Co7 Pd1 [P6̄m2] / BEEF-vdW (remark: doubtful: it includes the strain energy of another functional's geometry) / formation energy 0.05 eV per atom